Simulation summary

[non-spin-polarized r2SCAN+rVV10//rev-vdW-DF2] MoH(CO)2* → Mo(CO)2* + H* on Mo(110) (remark: the same calculation in rev-vdW-DF2 missed its lab check; these minima needn't be the lowest): intrinsic forward barrier from the minimum immediately before the transition state = 0.176 eV, reverse barrier from the local minimum just after the transition state = 0.237 eV
[non-spin-polarized r2SCAN+rVV10//rev-vdW-DF2 in VASP] the reaction HI* + Br* → HBr* + I* on W(110) (remark: the same calculation in rev-vdW-DF2 missed its lab check; these minima needn't be the lowest): intrinsic forward barrier from the minimum immediately before the transition state = 0.219 eV, reverse barrier from the local minimum just after the transition state = 0.089 eV
[non-spin-polarized r2SCAN+rVV10//rev-vdW-DF2 in VASP] CH2C* decomposition to CHC* + H* on NiSi2(111) (remark: the same calculation in rev-vdW-DF2 missed its lab check; these minima needn't be the lowest): intrinsic forward barrier from the minimum immediately before the transition state = 1.039 eV, reverse barrier from the local minimum just after the transition state = 0.826 eV
[non-spin-polarized r2SCAN+rVV10//rev-vdW-DF2 in VASP] CHC* decomposition to C2* + H* on IrAl(110) (remark: the same calculation in rev-vdW-DF2 missed its lab check; these minima needn't be the lowest): intrinsic forward barrier from the minimum immediately before the transition state = 1.064 eV, reverse barrier from the local minimum just after the transition state = 0.886 eV
[non-spin-polarized r2SCAN+rVV10//rev-vdW-DF2] reaction Al(C2H5)F2* → Al(C2H5)F* + F* on γ-TiAl(110) (remark: the same calculation in rev-vdW-DF2 missed its lab check; these minima needn't be the lowest): intrinsic forward barrier from the minimum immediately before the transition state = 0.715 eV, reverse barrier from the local minimum just after the transition state = 0.194 eV
[non-spin-polarized r2SCAN+rVV10//rev-vdW-DF2] the reaction Ru(dmbd)* + O* → Ru(CH3C(CH)C(CH2)CH3)* + OH* on Ru(10-11), dmbd: 2,3-dimethylbutadiene (remark: the same calculation in rev-vdW-DF2 missed its lab check; these minima needn't be the lowest): intrinsic forward barrier from the minimum immediately before the transition state = 1.181 eV, reverse barrier from the local minimum just after the transition state = 0.422 eV
[non-spin-polarized r2SCAN+rVV10//rev-vdW-DF2 in VASP] the reaction IrH(CO)3* + H* → Ir(CO)3* + H2* on Ir(111) (remark: the same calculation in rev-vdW-DF2 missed its lab check; these minima needn't be the lowest): intrinsic forward barrier from the minimum immediately before the transition state = 1.089 eV, reverse barrier from the local minimum just after the transition state = 0.078 eV
[non-spin-polarized r2SCAN+rVV10//rev-vdW-DF2] Ti(NH2)Cl4* decomposition to Ti(NH2)Cl3* + Cl* on TiN(100) (remark: the same calculation in rev-vdW-DF2 missed its lab check; these minima needn't be the lowest): intrinsic forward barrier from the minimum immediately before the transition state = 0.766 eV, reverse barrier from the local minimum just after the transition state = 1.294 eV
[non-spin-polarized r2SCAN+rVV10//rev-vdW-DF2 in VASP] SiCl3OH* → SiCl3* + OH* on Mo3Si(110) (remark: the same calculation in rev-vdW-DF2 missed its lab check; these minima needn't be the lowest): intrinsic forward barrier from the minimum immediately before the transition state = 0.157 eV, reverse barrier from the local minimum just after the transition state = 0.065 eV
[non-spin-polarized r2SCAN+rVV10//rev-vdW-DF2] reaction SiCl3* → SiCl2* + Cl* on C49-TiSi2(021) (remark: the same calculation in rev-vdW-DF2 missed its lab check; these minima needn't be the lowest): intrinsic forward barrier from the minimum immediately before the transition state = 0.036 eV, reverse barrier from the local minimum just after the transition state = 0.311 eV
[non-spin-polarized r2SCAN+rVV10//rev-vdW-DF2] reaction CNH2* → CNH* + H* on hexagonal MoSi2(10-11) (remark: the same calculation in rev-vdW-DF2 missed its lab check; these minima needn't be the lowest): intrinsic forward barrier from the minimum immediately before the transition state = 1.086 eV, reverse barrier from the local minimum just after the transition state = 0.119 eV
[non-spin-polarized r2SCAN+rVV10//rev-vdW-DF2 in VASP] reaction SiH2N(C(CH3)(NCH3))(CH3)* → Me-amd* + SiH2* on CoSi(100), Me-amd: N,N'-dimethylacetamidinate (remark: the same calculation in rev-vdW-DF2 missed its lab check; these minima needn't be the lowest): intrinsic forward barrier from the minimum immediately before the transition state = 0.095 eV, reverse barrier from the local minimum just after the transition state = 0.164 eV
[non-spin-polarized r2SCAN+rVV10//rev-vdW-DF2 in VASP] SiHCl* decomposition to SiCl* + H* on NbSi2(10-12) (remark: the same calculation in rev-vdW-DF2 missed its lab check; these minima needn't be the lowest): intrinsic forward barrier from the minimum immediately before the transition state = 0.023 eV, reverse barrier from the local minimum just after the transition state = 0.233 eV
[non-spin-polarized r2SCAN+rVV10//rev-vdW-DF2] reaction CH3CNCH3* → CH3NCCH2* + H* on MnP-type RhSi(011) (remark: the same calculation in rev-vdW-DF2 missed its lab check; these minima needn't be the lowest): intrinsic forward barrier from the minimum immediately before the transition state = 1.289 eV, reverse barrier from the local minimum just after the transition state = 0.946 eV
[non-spin-polarized r2SCAN+rVV10//rev-vdW-DF2 in VASP] HCO* decomposition to CH* + O* on RhAl(110) (remark: the same calculation in rev-vdW-DF2 missed its lab check; these minima needn't be the lowest): intrinsic forward barrier from the minimum immediately before the transition state = 1.136 eV, reverse barrier from the local minimum just after the transition state = 1.061 eV
[non-spin-polarized r2SCAN+rVV10//rev-vdW-DF2 in VASP] CH2OH* → CH2* + OH* on PtSi(011) (remark: the same calculation in rev-vdW-DF2 missed its lab check; these minima needn't be the lowest): intrinsic forward barrier from the minimum immediately before the transition state = 0.615 eV, reverse barrier from the local minimum just after the transition state = 1.538 eV